DFT results

[PBEsol on rescaled r2SCAN geometries] NbSi2 (space group P6222), freestanding (0001) thin film (t = 0.88 nm), 4-layer slab (remark: this method missed its lab check on elements' work functions): workfunction ϕ = 4.04 eV
[r2SCAN+rVV10] pseudomorphic Co on clean cubic TaN(100), θ = 1 ML (remark: depends on the slab's thickness, as the crystal is unstable; includes a change of the substrate itself; a soft, vacancy-free slab, unlike the real crystal; the slab's layers can slide, which moves energies by 0.2 eV): electronic work function (EWF) = 4.49 eV, d_min between first-ML atoms and substrate N = 2.00 Å, net Bader charge per atom of the first layer = -0.07 e, absolute Hirshfeld spin moment per atom of the top layer = 1.56 μB, d-band center of the topmost atomic layer (E_F = 0) = -1.25 eV
[RPBE on rescaled PBEsol geometries] CoAl (space group Pm-3m), freestanding (110) thin film (t = 0.4 nm), 2-layer slab (remark: this method missed its lab check on elements' work functions): workfunction ϕ = 4.49 eV
[rev-vdW-DF2] an adlayer of NO on Ni(111), 0.85 nm² cell (remark: lies above a mixture of thinner and denser layers in rev-vdW-DF2): φ (coverage 10.6 nm⁻²) = 6.40 eV, Δq_Bader per adsorbate (mean, negative for electron gain) at 10.6 nm⁻² = -0.45 e
[r2SCAN+rVV10] bare TiN(100), inhibitor layer of dichlorodimethylsilane (bound by SiMe2Cl2 → SiC2H6Cl* + Cl*), 1.78 nm² cell, 0.6 molecules per nm² (remark: its electronic state is in doubt): vacuum level relative to the Fermi level, E_vac − E_F = 3.25 eV
[RPBE on rescaled r2SCAN geometries] PtSi (space group Pnma), freestanding (001) thin film (t = 0.6 nm), 8-atomic-layer slab, Si-terminated on both sides, unrelaxed spacing of 0.66 Å to the subsurface Pt layer (remark: this method missed its lab check on elements' work functions): workfunction ϕ = 4.63 eV
[r2SCAN+rVV10] Ru(0001) substrate with a pseudomorphic Rh coating, 3-layer film: electronic work function (EWF) = 5.21 eV, d_min between first-ML atoms and substrate Ru = 2.66 Å, net Bader charge per atom of the first layer = -0.06 e, absolute Hirshfeld spin moment per atom of the top layer = 0.48 μB, d-band center of the topmost atomic layer (E_F = 0) = -1.91 eV
[RPBE//r2SCAN+rVV10] RuAl (110) surface, bare before adsorption, with 4.0 × 10¹⁴ I atoms/cm² adsorbed, periodic surface cell, 1.00 nm² in area (remark: r2SCAN+rVV10 missed its lab check on level shifts; r2SCAN+rVV10's magnetism here may be an artefact): electronic work function = 4.42 eV, modification-induced work function change, ΔΦ = -0.17 eV
[r2SCAN+rVV10] one Li atom on free-standing graphene with a single C vacancy under 4% biaxial tensile strain, initial adsorption site, periodic layer of 71 atoms per supercell: work function on the adatom side of the sheet = 4.18 eV
[r2SCAN+rVV10] bare NiAl(110) surface, full inhibitor layer of aniline (bound by aniline → C6H6N* + ½ H2), grafting density 4.3 molecules/nm², 0.92 nm² simulation cell: vacuum level relative to the Fermi level, E_vac − E_F = 3.83 eV
[r2SCAN+rVV10] Pd grown pseudomorphically on the clean TiN(100) surface, θ = 1 ML: electronic work function (EWF) = 4.78 eV, d_min between first-ML atoms and substrate N = 2.07 Å, net Bader charge per atom of the first layer = -0.19 e, absolute Hirshfeld spin moment per atom of the top layer = 0.00 μB, d-band center of the topmost atomic layer (E_F = 0) = -2.11 eV
[r2SCAN] Nb (space group Im-3m), freestanding [100]-oriented nanowire, 1.32 nm in diameter,, periodic cell containing 25 atoms (remark: this method missed its lab check on elements' work functions; magnetic here, unlike the bulk, perhaps spuriously): workfunction ϕ = 3.98 eV